Computed values

compound	case	functional	remark	TS bond length of the N–N bond that is cleaved [Å]	lower bound on ν_imag at the transition state [cm⁻¹]
bare Rh(111)	reaction N2H4 → NH2* + NH2* (dissociative adsorption), 0.99 nm² cell	r2SCAN+rVV10	r2SCAN+rVV10's magnetism here may be an artefact	2.05	274